Calculations on a surface Si atom (bonded to H and 2 Si, and to C of the adsorbate; 0.1 Å above the adsorbate-free surface's top heavy atom; one of 2 alike) beside reacted CO (inserted into a surface Si-Si bond) on Si(100)-(2×1), with one H on each dimer atom (coverage 0.85 per nm²) with r2SCAN+rVV10 (remark: other products may be lower) yield an internuclear distance of the silicon-hydrogen bond of 1.49 angstrom, an interatomic distance between bonded Si atoms of 2.35 angstrom and a Si(surface)-C(adsorbate) bond distance of 1.96 angstrom.
Calculations on Ni12P7Y2 in P-6 (r2SCAN-relaxed structure) with r2SCAN + SOC yield a G/A (ballistic) across (0001) of 0.411 ×10¹⁵ S/m², a G/A (ballistic) across (10-10) of 0.165 ×10¹⁵ S/m², a G/A (ballistic) across (11-20) of 0.166 ×10¹⁵ S/m² and a G/A (ballistic) across (10-11) of 0.383 ×10¹⁵ S/m².
With ωB97M-V//PBE0-D3(BJ), we obtain for the gas-phase reaction Ag(NEtMe) → Ag(NHMe) + C2H4 (remark: not checked against measurements; the program warned about an electronic state) a Δ‡H at 298 K (one step) of 220.8 kJ mol⁻¹, a ΔG‡ (298 K, 1 bar), one step of 222 kJ mol⁻¹, a ΔG‡ (500 K, 1 bar), one step of 222 kJ mol⁻¹ and a ΔG‡ (700 K, 1 bar), one step of 223 kJ mol⁻¹.
Calculations on a Ga atom (bonded to 3 N at 1.96 to 2.00 Å; 1.9 Å from the defect's centre; 1.6 Å into the GaN from the interface at the N face (000-1) of GaN) at an N vacancy (charge 0; spin moment 1 μB; 0.9 Å into the GaN from the interface at the N face (000-1) of GaN) in a stack of pseudomorphic Al0.25Ga0.75N on GaN(0001) with PBEsol ΔSCF on HSE06 geometries (remark: atoms' shifts narrowly missed their lab check; one small model of the interface; the alloy is an ordered stand-in; the mean of any spin-split line) yield an EB(Ga 2p) − ⟨EB⟩(Ga 2p inside defect-free GaN) of -0.26 eV.
Calculations on O-doped wurtzite AlN with O on 6.25% of anion sites and charge-compensating vacancies on 2.08% of cation sites ((0001) film, biaxial misfit strain +3%, Al47N45O3 computational cell) with DFT (PBEsol) (remark: not checked against measurements) yield a longitudinal acoustic velocity along c (open circuit) of 9.81 km/s.
With harmonic transition-state theory on RPBE//rev-vdW-DF2, we obtain for cleavage of hydrogen from surface-bound Ru(C2H5)Cl3, with Ru(C2H4)Cl3 and H both staying adsorbed, on RuAl(100) terminated by aluminum (remark: the program warned about an electronic state) a log10 of the backward rate constant in site⁻¹ s⁻¹ at 300 °C and unit coverages of -1.9.
With r2SCAN+rVV10, we obtain for a 3-atom W cluster on bare ZrN(100) (lowest form found, unreacted with the surface) (remark: this method missed its lab check) a −E_form per atom of the adsorbed cluster, relative to isolated adatoms (positive = stable) of 1.28 eV, a reaction energy for cluster(N) → cluster(N−1) + isolated adatom, all adsorbed of 1.89 eV, an energy per atom relative to the bulk metal of 2.99 eV and an average binding energy per atom of the supported cluster, free-atom reference (positive = bound) of 5.37 eV.
With harmonic transition-state theory on r2SCAN+rVV10//rev-vdW-DF2, we obtain for dissociation of adsorbed CH2OH into HCHO* and H* on Si-terminated t-WSi2(112) (tetragonal) (remark: the same calculation in rev-vdW-DF2 missed its lab check on barriers) a lg(k_fwd/s⁻¹) at 200 °C of 4.9, a lg(k_fwd/s⁻¹) at 300 °C of 6.1, a lg(k_fwd/s⁻¹) at 400 °C of 7.0 and a log10 of the backward rate constant in site⁻¹ s⁻¹ at 300 °C and unit coverages of -0.5.
Calculations on carbon in P63/mmc (graphite-like structure, [2-1-10] tensile loading, zero lateral and shear stresses) with rev-vdW-DF2 yield a true tensile stress at 1% strain of 9.97 GPa, a true tensile stress at 2.5% strain of 23.9 GPa, a true tensile stress at 5% strain of 44.6 GPa, a true tensile stress at 7.5% strain of 62.0 GPa, a true tensile stress at 10% strain of 77.4 GPa and a true tensile stress at 12.5% strain of 89.1 GPa.
Calculations on the reaction SiCl2I2* → SiClI2* + Cl* on Si-terminated MnP-type RhSi(011) (axes b < a < c) with r2SCAN+rVV10//rev-vdW-DF2 (remark: the same calculation in rev-vdW-DF2 missed its lab check; a reactant or product has no intact minimum; further bonds break past the saddle) yield an activation energy (Ea) relative to the adsorbed reactant state of 0.39 eV and a transition-state energy referenced to the vapor-phase reactant of -0.50 eV.
With ωB97M-V//ωB97X-D3(BJ), we obtain for gaseous FeCpH(CO) (name: carbonyl(cyclopentadienyl)hydridoiron) (remark: the singlet is spin-contaminated, so the true gap may differ much) a ΔE(triplet → singlet) excluding zero-point energy of 0.40 eV.
Calculations on a shorted FeCAP made of (111)-oriented Pca21 Hf0.5Zr0.5O2 and Ru(0001) electrodes (ordered alloy, 6 cation layers thick, Ru (hcp) strained to the film's in-plane lattice, single up-polarized domain, abrupt interfaces, polarization zero at cubic fluorite, top interface enriched by 1/2 F per topmost cation) with LDA on r2SCAN+rVV10 geometries (remark: not checked against measurements) yield an out-of-plane E-field in the film (negative if depolarizing) of 1.5 MV/cm.
Calculations on the reaction Si-H + H2O → Si-OH + H2 of one molecule with one Si-H bond in a-SiN:H with 20 at.% H (Si44N62H26 model) (r(Si–H) = 1.48 Å, one bond selected for low ETS, attacked Si CN = 1 (H) + 3 (N), leaving H CN = 1 (Si)) with transition-state theory on r2SCAN+rVV10 (remark: not checked against measurements; the glass is a bond-switching model; other bonds change too; no tunnelling or back reaction) yield a base-10 logarithm of the ZPE-inclusive rate prefactor in s⁻¹ at 25 °C of 12.5, a log₁₀ k (k in s⁻¹, from the reactant complex, 400 °C) of -0.8, a log10 of the reaction rate per bond in s⁻¹ at 400 °C, in equilibrium with the gas at 1 bar of -2.2, a base-10 logarithm of the ZPE-inclusive rate prefactor in s⁻¹ at 400 °C of 11.8, a log₁₀ k (k in s⁻¹, from the reactant complex, 900 °C) of 4.3 and a log10 of the reaction rate per bond in s⁻¹ at 900 °C, in equilibrium with the gas at 1 bar of 0.8.
With DFT (PBEsol), we obtain for F migration by the vacancy mechanism in alpha-quartz GeO2 in P3121 (path: the lowest for long-range travel, on O's site, paired with a vacancy of O, charge +1) (remark: a rival form or path lies close; not checked against measurements) a lowest principal value of the migration dipole tensor, P_saddle − ⟨P_ground⟩ with the ground state averaged over its orientations (positive when it dilates the lattice) of -6.3 eV, a second-largest eigenvalue of the migration dipole tensor P_sad − ⟨Pgs⟩, ground state averaged over its orientations, positive sign for dilation of -0.5 eV and a highest principal value of the activation elastic dipole tensor (saddle point minus orientation-averaged ground state, positive for expansion) of 0.7 eV.
With HSE06 (relaxed in HSE06), we obtain for oxygen vacancy (V_O) in amorphous indium gallium oxide with In:Ga = 3:1 (sample #8, 180 atoms) (remark: a learned potential made the glass; not checked against measurements; the RPA puts such levels lower in energy; corrected for the glass's own relaxation) an EC − ε(+2/0) with each charge state at its lowest-energy site of -0.59 eV.
Calculations on solid C20H40Cl2N4Si2 (SMILES CC(C)(C)N1C=CN(C(C)(C)C)[Si]1(Cl)[Si]1(Cl)N(C(C)(C)C)C=CN1C(C)(C)C) (molecular crystal, space group P21/c, 4 formula units per primitive cell) with rev-vdW-DF2 yield a calculated density of 1.224 g/cm^3 and a lattice constant along the unique axis of 9.830 angstrom.
Calculations on chlorotrimethylsilane adsorbed on a-SiO2 (4.1 OH/nm²) (cell footprint 1.45 nm², gas pressure set to 10 Pa) with transition-state theory on rev-vdW-DF2//r2SCAN+rVV10 (remark: not checked against measurements; one patch of a glass that a learned potential made; the slab has a lower form) yield a log₁₀ of the equilibrium fractional surface coverage of the undissociated molecule at 250 °C, reactions excluded of -5.1.
Calculations on bond scission in a free Rh(CO)4 molecule to form Rh(CO)3 and CO with ωB97M-V//ωB97X-D3(BJ) (remark: not checked against measurements) yield a BDE(0 K) of 0.82 eV.
Calculations on the Mo2N(001) slab (β phase, Mo/N termination) with Mo(HCl)(NH2)Cl3 adsorbed with rev-vdW-DF2 yield a N–H bond distance in the adsorbate of 1.03 angstrom.
With PBEsol on rescaled r2SCAN geometries, we obtain for titanium disilicide in Fddd (lattice parameters ordered a < b < c) (remark: not checked against measurements) a bulk ballistic G/A along [1-10] (T = 300 K) of 0.624 ×10¹⁵ S/m².
With PBE0-D3(BJ), we obtain for the gas-phase reaction GaH2F → GaH + HF (remark: not checked against measurements) a Δ‡H at 298 K (one step) of 221.0 kJ mol⁻¹ and a ΔS‡ (298 K, 1 bar), one step of 8 J/(mol K).
Calculations on an O atom (bonded to 1 Ga and 2 Zn; 2.56 Å from the defect) at interstitial H (charge +1; as a hydroxyl; nearest metals Zn at 2.3 Å, Zn at 2.5 Å, Zn at 2.5 Å, In at 2.6 Å and Ga at 2.7 Å) in amorphous multicomponent oxide with In, Ga and Zn cations in a mole ratio of 1:1:4 with r2SCAN meta-GGA (remark: not checked against measurements; a learned potential made the glass; without the cell's charged background, about 0.2 eV higher per unit of positive charge; with the core hole its sign may differ) yield an O 1s binding energy shift in the initial-state approximation, relative to the O mean in the pristine film of 0.23 eV and an initial-state ΔBE(O 1s) vs. the same atom without the defect of -0.01 eV.
With binary-encounter-Bethe (BEB) theory on Hartree-Fock orbitals with an ωB97M-V threshold, we obtain for gaseous C4H2 (name: butadiyne) (remark: not checked against measurements) a σ_ion (total, electron impact, 12 eV) of 0.531 Å², a σ_ion (total, electron impact, 15 eV) of 1.52 Å², a σ_ion (total, electron impact, 20 eV) of 3.15 Å², a σ_ion (total, electron impact, 30 eV) of 5.52 Å², a σ_ion (total, electron impact, 50 eV) of 7.51 Å² and a σ_ion (total, electron impact, 70 eV) of 7.90 Å².
With CCSD(T)//PBE0-D3(BJ), we obtain for the gas-phase reaction ZrF(NMe2)3 → ZrF(NMe2)2 + NMe2 (remark: not checked against measurements) a bond dissociation enthalpy, ΔH_298 of 372.1 kJ mol⁻¹.
Calculations on the reaction Si-H* + MoOCl4 → Si-(MoOCl4·H)* on 4H-SiC(0001), with one H on each top Si atom (0.98 nm² cell, gas at 10 Pa) with transition-state theory on rev-vdW-DF2//r2SCAN+rVV10 (remark: this method missed its lab check on sticking probabilities; an electron probably moves on adsorption; on the hexagonally stacked one of this polytype's two terraces) yield an Arrhenius activation energy of the surface reaction starting from the adsorbed state at 250 °C of 1.50 eV, a common logarithm of the forward reaction rate coefficient (per second, from the adsorbed state) at 250 °C of -2.9 and a log10 of the gross forward rate per site in s⁻¹ at 250 °C, not corrected for the reverse reaction of -12.5.
With LAK on r2SCAN geometries, we obtain for an O atom (bonded to 3 In; 3.03 Å from the defect) at an O vacancy holding two H (charge +2; as one H on metal and a hydroxyl; the missing O was bonded to 4 In; nearest metals In at 2.1 Å, In at 2.2 Å, In at 2.3 Å, In at 2.7 Å and In at 3.6 Å) in amorphous multicomponent oxide with In, Ga and Zn cations in a mole ratio of 4:1:1 (remark: such values missed their lab check; a learned potential made the glass; includes a lasting rearrangement of the glass) an electric quadrupole coupling constant C_Q of the O-17 nucleus of 4.67 MHz.
With optB88-vdW on rev-vdW-DF2 geometries, we obtain for an ordered monolayer of the amine C18H39N (R-NH2 → RNH2*, R = octadecyl) on clean tungsten (110) surface (4.72 molecules/nm², 1 per cell) (remark: not checked against measurements) a reaction energy per molecule relative to the uncoated surface and gas-phase molecules (negative = favorable) of -3.18 eV.
With RPBE//r2SCAN+rVV10, we obtain for the removal of one surface atom as Al(g) on clean Al(110) surface after uptake of 4.4 S atoms/nm² (simulation cell with a 0.90 nm² cross-section parallel to the surface) (remark: not checked against measurements; a rebuilt layer, which a real surface needn't reach; an upper bound) a ΔE_rem (minimum over sites found, any ligands supplied by the surface) of 2.80 eV.
With HSE06 on r2SCAN geometries, we obtain for an In atom (bonded to 5 O; to 6 O without the defect; 2.37 Å from the defect) at an O vacancy (charge +2; the missing O was bonded to 2 In, 1 Ga and 1 Zn; nearest metals Zn at 1.9 Å, Ga at 2.0 Å, In at 2.4 Å, In at 2.6 Å and Ga at 3.3 Å) in amorphous In-Ga-Zn oxide (In:Ga:Zn = 2:1:2) (remark: such values missed their lab check, which had only other elements; a learned potential made the glass) a ¹¹⁵In C_Q of 326 MHz.
Calculations on the reaction Ge-S + H2O → Ge-OH + H-S of one molecule with one Ge-S bond in GeS2 (amorphous) (at the bond with the most stable TS found) with rev-vdW-DF2 on r2SCAN+rVV10 geometries (remark: barely checked against measurements; a learned potential made the glass; probably about 0.2 eV too low, to judge by coupled cluster on molecules; the attacked bond doesn't fully break) yield an activation energy Ea from the lowest-energy pre-reaction state at the bond of 1.04 eV.
Calculations on Nb5Ni4P4 in I4/m (r2SCAN-relaxed structure) with PBEsol + Boltzmann transport with a constant relaxation time (remark: the same calculation in r2SCAN missed its lab check on Hall coefficients for a constant mean free path; a component's sign depends on the scattering that is assumed) yield an ordinary low-field Hall coefficient RH for B ∥ a at 295 K (negative for electrons) of -0.268 ×10⁻¹⁰ m³/C, a RH (ordinary, B → 0, B ∥ c, T = 295 K, negative if electron-like) of -1.18 ×10⁻¹⁰ m³/C and a directionally averaged low-field Hall coefficient R0 at T = 295 K of -0.571 ×10⁻¹⁰ m³/C.
With HSE06 on r2SCAN+rVV10 geometries, we obtain for ZrO2:Ga,Nb (3.12 and 3.12 cat%, respectively) in the monoclinic P21/c phase (σ = 0, single SQS configuration, Zr30GaNbO64) (remark: not checked against measurements) an energy above the polar orthorhombic phase (Pca2_1) of -61.1 meV per formula unit.